Calculations on La10CoPdBi10 in P-4 with DFT (r2SCAN) yield an E_form of -1.16 eV per atom. Calculations on PbTl5Si3 in P21/m with DFT (r2SCAN) yield an E_form of 0.03 eV per atom. Calculations on gallium selenide in Pbca with G₀W₀@r2SCAN yield a calculated difference between the direct and fundamental G0W0 band gaps without excitonic effects of 0.15 eV. Calculations on Bi4Pd3Mg3 in R3m (no spin) with r2SCAN+rVV10 yield a mean atomic volume of 23.6 Å3/atom. With the RPA on formation and cohesion (on r2SCAN's orbitals), we obtain for NiW3Ti2 in P4/mmm a formation energy from exact exchange plus RPA correlation (EXX+RPA) of -0.10 eV per atom and a cohesive energy in the random-phase approximation of 6.56 eV per atom. Calculations on Hf3O4 in C2/c with DFT (r2SCAN) yield an E_form of -3.17 eV per atom. With DFT (r2SCAN), we obtain for Sn2SrSe5 in C2/c (no spin) an E_form of -0.88 eV per atom. With DFT (r2SCAN), we obtain for FeMnBiBaO5 in P4/nmm a calculated density of 7.33 g/cm³ and a cohesive energy (E_coh) of 4.89 eV per atom. Calculations on LiCsCl2 in P4/nmm with PBE0 yield a mean atomic volume of 28.9 Å3/atom. Calculations on Pd6CoTe in Fm-3m with DFT (r2SCAN) yield an E_form of -0.07 eV per atom. Calculations on SnPt2Pd5Co2 in Cmmm with DFT (r2SCAN) (remark: the magnetic order is undecided) yield a highest magnetic moment on any atom of 2.27 Bohr magnetons, a magnetization of 0.00 T, an absolute value of the spin polarization at E_F of 0.00 % and a ferromagnetic stabilization energy relative to the lowest competing magnetic order of -3 meV per magnetic atom. With r2SCAN+rVV10, we obtain for Bi2PrO4Cl in P4/mmm (remark: 4f moments left out) a net spin moment of 0.00 Bohr magnetons per atom.